DFT results

## perovskite SrTiO3 with 4 Ba for Sr in 8 formula units, one quasi-random cell, stress-free, space group Cc, pseudocubic axes a ≤ b ≤ c, single domain at 0 K and fixed strain
PBEsol results
remark: the same calculation in r2SCAN+rVV10 missed its lab check; seems to include a switch that may be irreversible; the cell is polar, so this may be a frozen ferroelectric's response; omits the quantum motion that keeps real SrTiO3 non-polar
effective k value along b over ±1 MV/cm: 266
induced polarization along b at 1 MV/cm (stiffer sense): 7.33 μC cm⁻²
stored energy density U under an electric field of 1 MV/cm in the less polarizable sense along b: 3.21 J/cm³
P_ind along b at 1 MV/cm (softer field polarity): 39.57 μC cm⁻²
W_st (1 MV/cm, E ∥ b, softer sense): 4.51 J/cm³

## perovskite BaSnO3, (110) film at +2% biaxial strain, space group Ibam, pseudocubic axes a ≤ b, single domain at 0 K and fixed strain
PBEsol results
remark: not checked against measurements; its symmetry isn't settled; the gap is narrow, which makes responses unsure
out-of-plane dielectric constant between fields of ±1 MV/cm: 20.4
change in out-of-plane polarization from 0 to 1 MV/cm: 1.72 μC cm⁻²
energy density ∫E dP on charging to 1 MV/cm along the surface normal: 0.86 J/cm³

## Ba-substituted perovskite SrTiO3 (1 Ba on Sr sites per 4 formula units), (111) film clamped to the lattice of SrRuO3, space group Pm, pseudocubic axes a ≤ b ≤ c, single domain at 0 K and fixed strain
r²SCAN+rVV10 with PBEsol's Born charges and ε∞ results
remark: this method missed its lab check; functionals disagree on how polar it is; for one orientation of the dopants; seems to include a switch that may be irreversible; the cell is polar, so this may be a frozen ferroelectric's response; omits the quantum motion that keeps real SrTiO3 non-polar
out-of-plane dielectric constant between fields of ±1 MV/cm: 332
field-induced polarization perpendicular to the film at 1 MV/cm, for the stiffer field polarity: 8.06 μC cm⁻²
capacitive energy density at 1 MV/cm (E ⊥ film plane, stiffer bias direction): 3.61 J/cm³

## perovskite SrHfO3 with 6 Ca for Sr in 8 formula units, one quasi-random cell, stress-free, space group P21/m, pseudocubic axes a ≤ b ≤ c, single domain at 0 K and fixed strain
PBEsol results
remark: not checked against measurements
dielectric constant along a between fields of ±1 MV/cm: 37.8
field-induced polarization along a at 1 MV/cm: 3.26 μC cm⁻²
stored energy density ∫E dP from 0 to 1 MV/cm along a: 1.63 J/cm³

## perovskite SrTiO3 with 1 N for O and 1 F for O in 8 formula units, lowest arrangement found, stress-free, space group P1, pseudocubic axes a ≤ b ≤ c, single domain at 0 K and fixed strain
r²SCAN+rVV10 with PBEsol's Born charges and ε∞ results
remark: this method missed its lab check; functionals disagree on how polar it is; seems to include a switch that may be irreversible; the cell is polar, so this may be a frozen ferroelectric's response; its symmetry isn't settled; omits the quantum motion that keeps real SrTiO3 non-polar
dielectric constant along a between fields of ±1 MV/cm: 174
change in a-axis polarization from 0 to 1 MV/cm for the field polarity with the smaller response: 12.81 μC cm⁻²
energy storage density at 1 MV/cm along the a axis, in the stiffer sense: 5.01 J/cm³
change in a-axis polarization from 0 to 1 MV/cm for the field polarity with the larger response: 17.84 μC cm⁻²
energy-storage density W at E = 1 MV/cm (E ∥ a, softer sense): 5.60 J/cm³

## 8-formula-unit anatase TiO2 cell containing 1 Y_Ti and 1 F_O, lowest-energy configuration in the search, zero-stress geometry, symmetry P1, a ≤ b along the parent anatase axes, single-domain crystal at constant strain, 0 K
PBEsol results
remark: the same calculation in r2SCAN+rVV10 missed its lab check; functionals give different space groups; the cell is polar, so this may be a frozen ferroelectric's response
effective k value along b over ±1 MV/cm: 122
induced polarization along b at 1 MV/cm (stiffer sense): 10.05 μC cm⁻²
stored energy density U under an electric field of 1 MV/cm in the less polarizable sense along b: 3.87 J/cm³
P_ind along b at 1 MV/cm (softer field polarity): 11.45 μC cm⁻²
W_st (1 MV/cm, E ∥ b, softer sense): 3.96 J/cm³

## Ruddlesden-Popper Sr3Ti2O7, (001) film at +0.5% biaxial strain, space group I4/mmm, the ideal Ruddlesden-Popper cell's axes a ≤ b, single domain at 0 K and fixed strain
PBEsol results
remark: the same calculation in r2SCAN+rVV10 missed its lab check
out-of-plane dielectric constant between fields of ±1 MV/cm: 28.1
change in out-of-plane polarization from 0 to 1 MV/cm: 2.40 μC cm⁻²
energy density ∫E dP on charging to 1 MV/cm along the surface normal: 1.20 J/cm³

## BaTiO3 perovskite, 0% biaxially strained (001) film, R3m structure, pseudo-cubic axes a ≤ b, single-domain fixed-strain response at 0 K
LDA results
remark: the same calculation in r2SCAN+rVV10 missed its lab check; seems to include a switch that may be irreversible; the cell is polar, so this may be a frozen ferroelectric's response
out-of-plane dielectric constant between fields of ±1 MV/cm: 260
field-induced polarization perpendicular to the film at 1 MV/cm, for the stiffer field polarity: 5.76 μC cm⁻²
capacitive energy density at 1 MV/cm (E ⊥ film plane, stiffer bias direction): 2.59 J/cm³

## perovskite BaTiO3 with 1 Y for Ti and 1 Ta for Ti in 8 formula units, lowest arrangement found, stress-free, space group Cm, pseudocubic axes a ≤ b ≤ c, single domain at 0 K and fixed strain
PBEsol results
remark: the same calculation in r2SCAN+rVV10 missed its lab check; the cell is polar, so this may be a frozen ferroelectric's response
effective k value along b over ±1 MV/cm: 77.2
induced polarization along b at 1 MV/cm (stiffer sense): 4.60 μC cm⁻²
stored energy density U under an electric field of 1 MV/cm in the less polarizable sense along b: 2.11 J/cm³
P_ind along b at 1 MV/cm (softer field polarity): 8.90 μC cm⁻²
W_st (1 MV/cm, E ∥ b, softer sense): 4.49 J/cm³

## perovskite CaTiO3 with 1 Y for Ti and 1 F for O in 8 formula units, lowest arrangement found, stress-free, space group P1, pseudocubic axes a ≤ b ≤ c, single domain at 0 K and fixed strain
LDA results
remark: the same calculation in r2SCAN+rVV10 missed its lab check; the field probably drives it into or near another form; the cell is polar, so this may be a frozen ferroelectric's response; r2SCAN+rVV10 overestimates undoped CaTiO3's permittivity
effective k value along b over ±1 MV/cm: 126
induced polarization along b at 1 MV/cm (stiffer sense): 5.67 μC cm⁻²
stored energy density U under an electric field of 1 MV/cm in the less polarizable sense along b: 2.61 J/cm³
P_ind along b at 1 MV/cm (softer field polarity): 16.40 μC cm⁻²
W_st (1 MV/cm, E ∥ b, softer sense): 8.38 J/cm³

## NaCl-type MgO with 2 Be substituted for Mg per 16 formula units, lowest arrangement found, stress-free, space group Cc, pseudocubic axes a ≤ b ≤ c, single domain at 0 K and fixed strain
r²SCAN+rVV10 with PBEsol's Born charges and ε∞ results
remark: not checked against measurements; r2SCAN+rVV10 misses the rise in permittivity seen in real (Be,Mg)O films
effective k value along b over ±1 MV/cm: 9.73
P(1 MV/cm) − P(0) along b: 0.77 μC cm⁻²
energy storage density at 1 MV/cm along b: 0.39 J/cm³

## Ruddlesden-Popper-type Sr4Ti3O10 in which Ti is partly replaced by Al and Nb (1 and 1, respectively, per 2 formula units), lowest arrangement found, stress-free, space group C2/m, the ideal Ruddlesden-Popper cell's axes a ≤ b, single domain at 0 K and fixed strain
LDA results
remark: the same calculation in r2SCAN+rVV10 missed its lab check; its symmetry isn't settled
effective k value along b over ±1 MV/cm: 69.4
P(1 MV/cm) − P(0) along b: 6.05 μC cm⁻²
energy storage density at 1 MV/cm along b: 2.93 J/cm³

## rutile TiO2, (110) film strained 25% of the way to the lattice of RuO2, space group Cmmm, the ideal rutile cell's axes a ≤ b, single domain at 0 K and fixed strain
LDA results
remark: the same calculation in r2SCAN+rVV10 missed its lab check; functionals disagree on whether it's polar; undoped rutile TiO2 comes out much too soft
out-of-plane dielectric constant between fields of ±1 MV/cm: 197
change in out-of-plane polarization from 0 to 1 MV/cm: 17.35 μC cm⁻²
energy density ∫E dP on charging to 1 MV/cm along the surface normal: 7.38 J/cm³

## KNbO3 perovskite, -2% biaxially strained (001) film, P4mm structure, pseudo-cubic axes a ≤ b, single-domain fixed-strain response at 0 K
LDA results
remark: the same calculation in r2SCAN+rVV10 missed its lab check; the cell is polar, so this may be a frozen ferroelectric's response
out-of-plane dielectric constant between fields of ±1 MV/cm: 18.6
field-induced polarization perpendicular to the film at 1 MV/cm, for the stiffer field polarity: 1.52 μC cm⁻²
capacitive energy density at 1 MV/cm (E ⊥ film plane, stiffer bias direction): 0.76 J/cm³

## periodic stack of TiO2 and SiO2 (100) layers sharing one rutile lattice, P2/m, 3:1 cation planes per period, zero-stress geometry, ideal rutile frame, monodomain, fixed strain, 0 K
PBEsol results
remark: the same calculation in r2SCAN+rVV10 missed its lab check; undoped rutile TiO2 comes out much too soft
cross-plane relative permittivity ε_r between applied fields of ±1 MV/cm: 49.0
out-of-plane ΔP at E = 1 MV/cm: 4.25 μC cm⁻²
energy storage density at 1 MV/cm perpendicular to the layers: 2.12 J/cm³

## Zr-substituted perovskite BaTiO3 (5 Zr on Ti sites per 8 formula units), one quasi-random cell, stress-free, space group Pm, pseudocubic axes a ≤ b ≤ c, single domain at 0 K and fixed strain
LDA results
remark: not checked against measurements; functionals give different space groups; the cell is polar, so this may be a frozen ferroelectric's response
dielectric constant along a between fields of ±1 MV/cm: 77.9
field-induced polarization along a at 1 MV/cm: 6.81 μC cm⁻²
stored energy density ∫E dP from 0 to 1 MV/cm along a: 3.34 J/cm³

## rocksalt SrO/BaO (110) superlattice, 1 and 1 cation planes in turn, stress-free, space group P4mm, pseudocubic axes a ≤ b, single domain at 0 K and fixed strain
LDA results
remark: not checked against measurements; functionals disagree on how polar it is; the cell is polar, so this may be a frozen ferroelectric's response
cross-plane relative permittivity ε_r between applied fields of ±1 MV/cm: 38.7
out-of-plane ΔP at E = 1 MV/cm: 3.34 μC cm⁻²
energy storage density at 1 MV/cm perpendicular to the layers: 1.66 J/cm³

## rutile TiO2 with 1 Gd for Ti and 1 interstitial H in 8 formula units, lowest arrangement found, stress-free, space group P1, the ideal rutile cell's axes a ≤ b, single domain at 0 K and fixed strain
LDA results
remark: the same calculation in r2SCAN+rVV10 missed its lab check; the cell is polar, so this may be a frozen ferroelectric's response; undoped rutile TiO2 comes out much too soft
ΔD/(ε_0 ΔE) along c between E = ±1 MV/cm: 69.3
field-induced polarization at 1 MV/cm along c (stiffer field polarity): 5.92 μC cm⁻²
dielectric energy density at 1 MV/cm along the stiffer of the ±c directions: 2.93 J/cm³
induced polarization at 1 MV/cm in the softer direction along the c axis: 6.17 μC cm⁻²
stored energy density at 1 MV/cm along c (softer field polarity): 3.10 J/cm³

## rutile TiO2, (110) film at -2% biaxial strain, space group Imma, the ideal rutile cell's axes a ≤ b, single domain at 0 K and fixed strain
r²SCAN+rVV10 with PBEsol's Born charges and ε∞ results
remark: this method missed its lab check; the field probably drives it into or near another form; undoped rutile TiO2 comes out much too soft
out-of-plane dielectric constant between fields of ±1 MV/cm: 328
change in out-of-plane polarization from 0 to 1 MV/cm: 28.95 μC cm⁻²
energy density ∫E dP on charging to 1 MV/cm along the surface normal: 18.54 J/cm³

## SrTiO3/SrHfO3 superlattice (perovskite structure, (110) orientation), 1 and 1 cation planes in turn, stress-free, space group P21, pseudocubic axes a ≤ b, single domain at 0 K and fixed strain
PBEsol results
remark: the same calculation in r2SCAN+rVV10 missed its lab check; the cell is polar, so this may be a frozen ferroelectric's response; omits the quantum motion that keeps real SrTiO3 non-polar
cross-plane relative permittivity ε_r between applied fields of ±1 MV/cm: 56.0
out-of-plane ΔP at E = 1 MV/cm: 4.87 μC cm⁻²
energy storage density at 1 MV/cm perpendicular to the layers: 2.43 J/cm³

## anatase-phase TiO2 with 2 Gd substituted for Ti and 1 O atom removed in a cell of 12 formula units, lowest-energy configuration in the search, zero-stress geometry, symmetry P1, a ≤ b along the parent anatase axes, single-domain crystal at constant strain, 0 K
LDA results
remark: the same calculation in r2SCAN+rVV10 missed its lab check; the anatase cell is partly reconstructed
effective k value along b over ±1 MV/cm: 27.9
induced polarization along b at 1 MV/cm (stiffer sense): 2.37 μC cm⁻²
stored energy density U under an electric field of 1 MV/cm in the less polarizable sense along b: 1.18 J/cm³
P_ind along b at 1 MV/cm (softer field polarity): 2.39 μC cm⁻²
W_st (1 MV/cm, E ∥ b, softer sense): 1.19 J/cm³

## anatase-phase TiO2 in which 1 Zn and 2 Sb replace Ti atoms in a cell of 8 formula units, lowest-energy configuration in the search, zero-stress geometry, symmetry P2, a ≤ b along the parent anatase axes, single-domain crystal at constant strain, 0 K
LDA results
remark: the same calculation in r2SCAN+rVV10 missed its lab check
effective k value along b over ±1 MV/cm: 27.5
induced polarization along b at 1 MV/cm (stiffer sense): 2.34 μC cm⁻²
stored energy density U under an electric field of 1 MV/cm in the less polarizable sense along b: 1.17 J/cm³
P_ind along b at 1 MV/cm (softer field polarity): 2.35 μC cm⁻²
W_st (1 MV/cm, E ∥ b, softer sense): 1.17 J/cm³

## a (110) superlattice of rutile TiO2 and SnO2, 2 and 2 cation planes in turn, stress-free, space group P-1, the ideal rutile cell's axes a ≤ b, single domain at 0 K and fixed strain
r²SCAN+rVV10 with PBEsol's Born charges and ε∞ results
remark: this method missed its lab check; undoped rutile TiO2 comes out much too soft
cross-plane relative permittivity ε_r between applied fields of ±1 MV/cm: 22.6
out-of-plane ΔP at E = 1 MV/cm: 1.91 μC cm⁻²
energy storage density at 1 MV/cm perpendicular to the layers: 0.95 J/cm³

## Al-doped rutile TiO2 with 4 Al replacing Ti and 2 O vacancies per 12 formula units, lowest arrangement found, stress-free, space group Pmma, the ideal rutile cell's axes a ≤ b, single domain at 0 K and fixed strain
r²SCAN+rVV10 with PBEsol's Born charges and ε∞ results
remark: this method missed its lab check; undoped rutile TiO2 comes out much too soft
ΔD/(ε_0 ΔE) along c between E = ±1 MV/cm: 40.9
induced polarization along c at 1 MV/cm: 3.53 μC cm⁻²
stored energy density at 1 MV/cm along the c axis: 1.76 J/cm³